According to HSE06-D3(BJ)//r2SCAN+rVV10, the etch step (*Si)(*SiH)SiCl2 + HCl(g) → (*Si)SiCl3 + *SiH2 (HCl breaking the Si-Si chain bond; once the site has reacted with 1 HCl) on Si(110), with one H on each top Si atom (1.25 nm² cell) (remark: not checked against measurements) has a binding energy of the reactant to the surface (negative if bound) of -0.22 eV and an energy change on forming the product from the separated reactants of 0.44 eV.